## Cu4AlGaS6 (Cm), -1.2% biaxial strain in the (001) plane
PBEsol results
remark: without LO-TO splitting
top zone-centre optical mode: 450 1/cm

## HfNbP (P6̄2m, no. 189)
BEEF-vdW results
D(E) averaged from about 0.2 eV below to about 0.2 eV above EF: 0.990 states/eV per atom

## LaAuGa2 (R-3m), -1.5% biaxial strain in the (0001) plane
r2SCAN results
lattice parameter a: 4.290 Å
lattice constant c: 16.49 Å
theoretical density: 9.011 g/cm3
mean nearest-neighbour (NN) spacing: 2.740 Å
distance from gallium to the closest atom in its first coordination shell: 2.604 Å
longest Ga bond length in the first coordination shell: 3.553 Å

## CdZn₄Te₅ (P3m1, no. 156)
LDA results
remark: doubtful: it includes the strain energy of another functional's geometry
formation energy per atom: -0.35 eV atom⁻¹

## Ca₂Mg₄SSe₅ (P1̄, no. 2)
HLE17 results
theoretical Eg: 3.28 eV

## MgMnCo₂ (P4/mmm, no. 123)
PBEsol results
D(E) averaged from about 0.2 eV below to about 0.2 eV above EF: 0.771 states/eV per atom
average band velocity magnitude at EF: 2.099 10⁵ m/s
spin polarization ratio near the Fermi energy: 57.30 %
polycrystalline shear modulus in the Voigt-Reuss-Hill approximation: 82.48 GPa
Young's modulus E in the Hill approximation: 208.8 GPa
stiffness matrix element C11: 236.6 GPa

## SrCaIn₄O₈ (F4̄3m, no. 216)
PBEsol results
VRH Poisson's ratio: 0.377
longitudinal wave velocity of the polycrystalline aggregate: 5.468 km s⁻¹
transverse elastic wave velocity in the polycrystal: 2.429 km s⁻¹
Debye temperature from elastic wave velocities: 333.4 K

## Cs₂PbCl₂At₂ (I4/mmm, no. 139), uniaxial strain ∥ [110]: -1%
PBEsol results
theoretical Eg: 2.13 eV